DFT results

the reaction chd* → cyclo[CH2CHCHCHCHCH]* + H* on Ru(0001) precovered with 7.9 CO per nm², 1.02 nm² cell, chd: 1,3-cyclohexadiene by harmonic transition-state theory on rev-vdW-DF2 (remark: this method missed its lab check on clean surfaces' barriers; may be too fast, as any rise to the separated fragments isn't counted) → log10 of the forward rate constant in s⁻¹ at 200 °C 13.0, log10 of the forward rate constant in s⁻¹ at 300 °C 13.1, log10 of the forward rate constant in s⁻¹ at 400 °C 13.1
BH$_3$(ads) → BH$_2$(ads) + H(ads) on Rh(111) at a F precoverage of 11.9 nm⁻², 1.01 nm² cell by harmonic transition-state theory on rev-vdW-DF2 (remark: this method missed its lab check on clean surfaces' barriers) → log10 of the forward rate constant in s⁻¹ at 200 °C 10.1, log10 of the forward rate constant in s⁻¹ at 300 °C 10.7, log10 of the forward rate constant in s⁻¹ at 400 °C 11.1, log₁₀(k_−1/s⁻¹), reverse step, per site with θ = 1 for each reacting adsorbate, T = 300 °C 11.9
reaction MoCp2Cl2* → MoCpCl2* + (Cp)* on Mo(110) precovered with 5.7 CH3 per nm², 1.75 nm² cell by harmonic transition-state theory on rev-vdW-DF2 (remark: this method missed its lab check on clean surfaces' barriers; an adsorbed state may be short-lived; no saddle, and the path may rise further; may be too fast, as any rise to the separated fragments isn't counted) → log10 of the forward rate constant in s⁻¹ at 200 °C 5.8, log10 of the forward rate constant in s⁻¹ at 300 °C 7.1, log10 of the forward rate constant in s⁻¹ at 400 °C 8.1
reaction AlH(iPr-amd)* → Al(iPr-amd)* + H* on Al-terminated NiAl(100), iPr-amd: N,N'-diisopropylacetamidinate by harmonic transition-state theory on rev-vdW-DF2 (remark: this method missed its lab check on barriers) → log10 of the forward rate constant in s⁻¹ at 200 °C 1.2, log10 of the forward rate constant in s⁻¹ at 300 °C 3.4, log10 of the forward rate constant in s⁻¹ at 400 °C 5.0, log₁₀(k_−1/s⁻¹), reverse step, per site with θ = 1 for each reacting adsorbate, T = 300 °C 3.3
NH$_3$* → NH$_2$* + H* on Cp-precovered Ir(211) (1.6 Cp/nm²), 1.82 nm² cell by harmonic transition-state theory on rev-vdW-DF2 (remark: this method missed its lab check on clean surfaces' barriers) → log10 of the forward rate constant in s⁻¹ at 200 °C 4.4, log10 of the forward rate constant in s⁻¹ at 300 °C 5.9, log10 of the forward rate constant in s⁻¹ at 400 °C 6.9, log₁₀(k_−1/s⁻¹), reverse step, per site with θ = 1 for each reacting adsorbate, T = 300 °C -0.4
surface reaction cyclo[CCCH$_2$CHCHCHCHCH]ad → cyclo[CCCH$_2$CCHCHCHCH]ad + Had on Al/Cu-terminated θ-CuAl$_2$(101) by harmonic transition-state theory on optB88-vdW//rev-vdW-DF2 (remark: the same calculation in rev-vdW-DF2 missed its lab check on barriers) → log10 of the forward rate constant in s⁻¹ at 200 °C -3.4, log10 of the forward rate constant in s⁻¹ at 300 °C -0.5, log10 of the forward rate constant in s⁻¹ at 400 °C 1.6, log₁₀(k_−1/s⁻¹), reverse step, per site with θ = 1 for each reacting adsorbate, T = 300 °C 5.9
AlH$_2$Cl(ads) → AlHCl(ads) + H(ads) on RuAl(110) with mixed Al/Ru termination by harmonic transition-state theory on optB88-vdW//rev-vdW-DF2 (remark: the same calculation in rev-vdW-DF2 missed its lab check on barriers) → log10 of the forward rate constant in s⁻¹ at 200 °C 12.4, log10 of the forward rate constant in s⁻¹ at 300 °C 12.6, log10 of the forward rate constant in s⁻¹ at 400 °C 12.7, common logarithm of the reaction probability per molecule striking the surface from the gas at 300 °C 0.0
the reaction Ti(CH3)2Cp2* + H* → Ti(CH3)Cp2* + CH4* on Si-terminated C49-TiSi2(021) (axes a < c < b) by harmonic transition-state theory on r2SCAN+rVV10//rev-vdW-DF2 (remark: the same calculation in rev-vdW-DF2 missed its lab check on barriers; the saddle is only one stage's, and another may be higher; the barrier may be far too high, as the path may not begin at the reactant's lowest pose; DFT didn't follow the whole path) → log₁₀(k$_1$/s⁻¹), forward step, per site with θ = 1 for each adsorbed reactant, T = 200 °C -2.3, log₁₀(k$_1$/s⁻¹), forward step, per site with θ = 1 for each adsorbed reactant, T = 300 °C 0.6, log₁₀(k$_1$/s⁻¹), forward step, per site with θ = 1 for each adsorbed reactant, T = 400 °C 2.6, log₁₀(k_−1/s⁻¹), reverse step, per site with θ = 1 for each reacting adsorbate, T = 300 °C -3.2
reaction Si2H6* → 2 SiH3* on Si-terminated CoSi2(111) precovered with 2.7 (Cp) per nm², 1.49 nm² cell by harmonic transition-state theory on rev-vdW-DF2 (remark: this method missed its lab check on clean surfaces' barriers; the barrier may be far too high, as the path may not begin at the reactant's lowest pose; the layer rearranges into a higher form than its reference, and a lower one may exist; the search may have missed a lower arrangement of the layer) → log10 of the forward rate constant in s⁻¹ at 200 °C -6.0, log10 of the forward rate constant in s⁻¹ at 300 °C -3.0, log10 of the forward rate constant in s⁻¹ at 400 °C -0.9, log₁₀(k_−1/s⁻¹), reverse step, per site with θ = 1 for each reacting adsorbate, T = 300 °C -7.9, log10 of the reactive sticking probability at 300 °C, assuming no blocking by the layer -15.2
dissociation of adsorbed SiCl$_2$F$_2$ into adsorbed SiClF$_2$ and adsorbed Cl on the Si-terminated (021) surface of ZrSi$_2$ (c < a < b setting) by harmonic transition-state theory on RPBE//rev-vdW-DF2 (remark: DFT didn't follow the whole path; the reactant is unbound in this method, so this means little) → log10 of the forward rate constant in s⁻¹ at 200 °C 6.0, log10 of the forward rate constant in s⁻¹ at 300 °C 7.0, log10 of the forward rate constant in s⁻¹ at 400 °C 7.8